According to derived from VASP (r²SCAN) and from harmonic phonons (PBEsol), AlB2 [P6/mmm] has a harmonic heat capacity per volume at 298 K by PBEsol of 3.12 MJ/(m³·K).

According to derived from our DFT code (r²SCAN+U) and from harmonic phonons (PBEsol), ilmenite-type NiMnO3 has a harmonic heat capacity per volume at 298 K by PBEsol of 3.18 MJ/(m³·K).

At the derived from VASP (r²SCAN) and from harmonic phonons (PBEsol) level, BaHoNi2O5 [P4/mmm] shows a harmonic heat capacity per volume at 298 K by PBEsol of 2.84 MJ/(m³·K).

According to derived from our DFT code (r²SCAN+U) and from harmonic phonons (PBEsol), rhombohedral Al1 Fe1 La2 O6 [R-3] has a harmonic heat capacity per volume at 298 K by PBEsol of 2.85 MJ/(m³·K).

According to derived from VASP (r²SCAN) and from harmonic phonons (PBEsol), rhombohedral dysprosium oxyfluoride (DyOF) [R-3m] has a harmonic heat capacity per volume at 298 K by PBEsol of 2.64 MJ/(m³·K).

At the derived from our DFT code (r²SCAN) and from harmonic phonons (PBEsol) level, rhombohedral Eu1 N2 Ta1 [R-3m] shows a harmonic heat capacity per volume at 298 K by PBEsol of 2.62 MJ/(m³·K).

At the derived from our DFT code (r²SCAN+U) and from harmonic phonons (PBEsol) level, Li2Ni2CoO5 [C2/m] shows a harmonic heat capacity per volume at 298 K by PBEsol of 3.89 MJ/(m³·K).

According to derived from our DFT code (r²SCAN+U) and from harmonic phonons (PBEsol), rhombohedral Cu2 Mn1 Ni1 O6 [R3] has a harmonic heat capacity per volume at 298 K by PBEsol of 3.42 MJ/(m³·K).

At the derived from our DFT code (r²SCAN) and from harmonic phonons (PBEsol) level, tetragonal Li4 O5 U1 [I4/m] shows a harmonic heat capacity per volume at 298 K by PBEsol of 3.31 MJ/(m³·K).

According to derived from our DFT code (r²SCAN+U) and from harmonic phonons (PBEsol), tetragonal lithium nickelate (LiNiO2) [I41/amd] has a harmonic heat capacity per volume at 298 K by PBEsol of 3.82 MJ/(m³·K).

At the derived from VASP (r²SCAN) and from harmonic phonons (PBEsol) level, SmCo2P2 [I4/mmm] shows a harmonic heat capacity per volume at 298 K by PBEsol of 2.56 MJ/(m³·K).

At the derived from our DFT code (r²SCAN) and from harmonic phonons (PBEsol) level, orthorhombic Gd2 O6 U1 [Immm] shows a harmonic heat capacity per volume at 298 K by PBEsol of 2.58 MJ/(m³·K).

According to derived from our DFT code (r²SCAN+U) and from harmonic phonons (PBEsol), rhombohedral Co1 Mn2 Ni1 O6 [R3] has a harmonic heat capacity per volume at 298 K by PBEsol of 3.22 MJ/(m³·K).

According to derived from our DFT code (r²SCAN) and from harmonic phonons (PBEsol), orthorhombic C1 Cr1 N4 V4 [Amm2] has a harmonic heat capacity per volume at 298 K by PBEsol of 3.16 MJ/(m³·K).

According to derived from our DFT code (r²SCAN) and from harmonic phonons (PBEsol), sellaite (magnesium fluoride) has a harmonic heat capacity per volume at 298 K by PBEsol of 3.11 MJ/(m³·K).

According to derived from our DFT code (r²SCAN+U) and from harmonic phonons (PBEsol), trigonal cobalt antimonate (CoSb2O6) [P-31m] has a harmonic heat capacity per volume at 298 K by PBEsol of 2.69 MJ/(m³·K).